r2SCAN+U run on tetragonal Na₄UMo₄O₁₆ [I4₁/a] finished: stiffness matrix element C16 = -6.5 GPa
r2SCAN+rVV10 run on trigonal ordered NiSe₀.₅S₁.₅ [P3̄m1] finished: stiffness matrix element C11 = 202 GPa, stiffness matrix element C12 = 66.6 GPa, stiffness matrix element C13 = 34.3 GPa, stiffness matrix element C33 = 42.4 GPa, stiffness matrix element C44 = 16.8 GPa, stiffness matrix element C14 = 13.4 GPa
r2SCAN+rVV10 run on C7H14N2O4 [P-1] finished: stiffness matrix element C24 = -1.7 GPa, stiffness matrix element C25 = 0.5 GPa, stiffness matrix element C26 = 4.7 GPa, stiffness matrix element C34 = 1.2 GPa, stiffness matrix element C35 = 2.7 GPa, stiffness matrix element C36 = 3.1 GPa
DFT-r2SCAN run on Ti2ZnN [Cmcm] finished: stiffness matrix element C44 = 87.2 GPa, stiffness matrix element C55 = 115 GPa, stiffness matrix element C66 = 108 GPa
DFT-r2SCAN run on rhombohedral Cu₃ScS₃ [R3̄] finished: stiffness matrix element C15 = -7.5 GPa
DFT-r2SCAN run on monoclinic LaMg₁₁Ni [C2/m] finished: stiffness matrix element C46 = 0.8 GPa
DFT-r2SCAN run on monoclinic AgMn₂S₄ [P2/m] finished: stiffness matrix element C11 = 90.9 GPa, stiffness matrix element C12 = 36.3 GPa, stiffness matrix element C13 = 28.6 GPa, stiffness matrix element C22 = 121 GPa, stiffness matrix element C23 = 37.2 GPa, stiffness matrix element C33 = 78.3 GPa
DFT-r2SCAN run on Hf4GeSb7 [Pm] finished: stiffness matrix element C44 = 50.8 GPa, stiffness matrix element C55 = 62.7 GPa, stiffness matrix element C66 = 83.9 GPa, stiffness matrix element C15 = -1.6 GPa, stiffness matrix element C25 = -3.6 GPa, stiffness matrix element C35 = 2.9 GPa